{"formula": "CoAl (cobalt monoaluminide)", "sg": "R-3m", "case": "(10-11) face, t_film = 4.7 Å", "xc": "DFT (PBE)", "γ_surf [J/m^2]": 1.26}
{"formula": "Ga2InPSb2(1 0 0) slab", "sg": "I-4m2", "case": "t_film = 4.3 Å", "xc": "PBEsol+D3(BJ)", "remark": "doubtful: it includes the strain energy of another functional's geometry", "γ_surf [J/m^2]": 0.70}
{"formula": "monoclinic zirconium(IV) oxide(0 1 0) slab", "case": "t_film = 10.5 Å", "xc": "DFT (PBE)", "γ_surf [J/m^2]": 2.20, "observed": "ZrO2 (monoclinic, P21/c): mean surface energy = 2.9 J/m² (surface enthalpy, hydrated surface, averaged over facets, calorimetry on nanoparticles)"}
{"formula": "Al3AsP2(1 0 0) slab", "sg": "Imm2", "case": "t_film = 3.9 Å", "xc": "revPBE+D3(BJ)", "remark": "doubtful: it includes the strain energy of another functional's geometry", "γ_surf [J/m^2]": 1.10}
{"formula": "ZrTiO4", "sg": "C2/m", "case": "(100) surface, 10.4 Å film", "xc": "SevenNet-l3i5 (machine-learned potential)", "γ_surf [J/m^2]": 0.72}
{"formula": "MnPd2Li", "sg": "Fm-3m", "case": "(110) surface, 4.3 Å film", "xc": "DFT (r2SCAN)", "remark": "doubtful: it includes the strain energy of another functional's geometry", "γ_surf [J/m^2]": 1.30}
{"formula": "tungsten ruthenium oxide WRuO4", "sg": "Cmmm", "case": "(0 1 0) face, t_film = 3.4 Å", "xc": "DFT (PBEsol)", "γ_surf [J/m^2]": 0.92}
{"formula": "titanium molybdenum nitride Ti3MoN2", "sg": "Imm2", "case": "(0 1 0) face, t_film = 8.3 Å", "xc": "DFT (r2SCAN)", "γ_surf [J/m^2]": 2.00}
{"formula": "pyrite-type nickel disulphide(0 0 1) slab", "sg": "Pa-3", "case": "t_film = 8.3 Å", "xc": "DFT (r2SCAN)", "remark": "doubtful: it includes the strain energy of another functional's geometry", "γ_surf [J/m^2]": 0.18}
{"formula": "HfSiO4 (hafnium(IV) silicate)", "sg": "P63mc", "case": "(10-10) face, t_film = 5.1 Å", "xc": "MACE-MPA-0+D3(BJ) (machine-learned potential)", "γ_surf [J/m^2]": 0.42}
{"formula": "palladium platinum sulfide PdPtS2", "sg": "Pmm2", "case": "(1 1 0) face, t_film = 9.0 Å", "xc": "DFT (PBE)", "remark": "doubtful: it includes the strain energy of another functional's geometry", "γ_surf [J/m^2]": 0.70}
{"formula": "AsMnO3(11-20) slab", "sg": "R3m", "case": "t_film = 8.2 Å", "xc": "PET-OMat-S (machine-learned potential)", "γ_surf [J/m^2]": 0.50}
{"formula": "WTiC2", "sg": "R-3m", "case": "(11-20) surface, 4.6 Å film", "xc": "DFT (r2SCAN)", "remark": "doubtful: it includes the strain energy of another functional's geometry", "γ_surf [J/m^2]": 3.34}
{"formula": "zincblende gallium monoarsenide(1 1 0) slab", "sg": "F-43m", "case": "t_film = 8.1 Å", "xc": "DFT (PBEsol)", "remark": "doubtful: it includes the strain energy of another functional's geometry", "γ_surf [J/m^2]": 0.70, "observed": "surface energy = 0.76 J/m² (single crystal, (110) face, double cantilever beam)"}
{"formula": "CoAgAl2 intermetallic", "sg": "P4/mmm", "case": "(1 1 0) face, t_film = 4.0 Å", "xc": "DFT (PBEsol)", "γ_surf [J/m^2]": 1.68}
{"formula": "rubidium gallium fluoride RbGaF4", "sg": "I-4m2", "case": "(1 0 0) face, t_film = 11.1 Å", "xc": "DFT (PBE)", "remark": "doubtful: it includes the strain energy of another functional's geometry", "γ_surf [J/m^2]": 0.06}